First-principles data

α-cristobalite SiO2(101) with a single-silanol density of 4.9 nm⁻², band of the bend of OH bonded to Si (the 3rd highest in wavenumber of 6 such; one mode per cell) at the reacting site before the step Si-O-H* + HfCl4 → Si-O-HfCl3* + HCl (earlier: SiCl4 binds at O-H and loses Cl as HCl, then H2O replaces the grafted group's Cl with OH, releasing HCl (three times)), 1.6 nm² cell by rev-vdW-DF2 (remark: such values missed their lab check in r2SCAN+rVV10) → harmonic vibrational wavenumber ν̃ 1020 cm^-1
β-phase Si3N4 (10-10) surface with areal densities of 4.5 NH2/nm² and 4.5 NH/nm², band of the wag of NH2 bonded to Hf and Si (mixed with the symmetric N-C stretch of CH3 bonded to N; one mode per cell) at the reacting site after the step N-H* + Hf(NMe2)4 → N-Hf(NMe2)3* + HNMe2, 1.3 nm² cell by rev-vdW-DF2 (remark: such values missed their lab check in r2SCAN+rVV10; the product may have lower forms) → harmonic vibrational wavenumber ν̃ 962 cm^-1